DFT results

compound & symmetry & system & method & result & lab value \\
\hline
B2 NiMn & Pm-3m & (110) surface, 8.3 Å film & r2SCAN & density of states within about 0.2 eV of the Fermi level 0.552 states/eV per atom; spin polarisation near the Fermi level -47.68 %; largest spin moment on one atom 3.967 μB & - \\
orthorhombic GeO₈Ti₃ & Imm2 & - & LDA & density 4.224 g/cm³; mean distance to the nearest neighbour 1.816 Å; lattice constant a 3.738 Å; lattice constant b 8.543 Å; lattice constant c 8.477 Å; mean distance from Ti to its 4 nearest neighbours 1.856 Å & - \\
V3B2 & P4/mbm & - & r2SCAN & formation energy -0.79 eV/atom & formation enthalpy = -72.6 kcal/mol, or -0.63 eV/atom (298 K) \\
hexagonal NaPSn(112̄0) & P6₃mc & film 5.8 angstroms in thickness & PBE & electron affinity 3.21 eV & - \\
orthorhombic AlBN₂ & Pmc2₁ & - & LDA & calculated widest gap near the Fermi level 4.104 eV; calculated gap between filled and empty levels 4.104 eV & - \\
InGaSe2 & P4/mmm & I substituting for Se (next to 2 Ga and 4 In), 1 in 16 & LDA & density of states within about 0.4 eV of the Fermi level 0.420 states/eV per atom & - \\
hexagonal La₅Pb₃ & P6₃/mcm & strontium replacing lanthanum (8-fold site), 1 in every 20 substituted & PBEsol & density of states within about 0.4 eV of the Fermi level 1.012 states/eV per atom & - \\
trigonal AlGaN₂ & P3m1 & neutral gallium vacancy (site 2 of 2), 32-site supercell & HSEsol & calculated gap between filled and empty levels 0.826 eV; net spin moment of the cell 3 μB; largest spin moment on one atom 0.509 μB & - \\
Sn2S3Se & Cm & sheet, 2 layers & PBE0@PBE & calculated band gap 2.43 eV & - \\
BP & - & (110) slab, approx. thickness 10 Å, N instead of the outermost P & PBE & calculated band gap 0.73 eV & - \\
monoclinic Hf₅N₇TiZr & Cm & neutral nitrogen vacancy (site 7 of 7), 42 atoms per supercell, pure elements as reference & PBE & formation energy 2.62 eV & - \\
orthorhombic MnTe & Cmc2₁ & - & PBEsol & lattice constant a 4.376 Å; lattice constant b 7.380 Å; lattice constant c 7.183 Å & - \\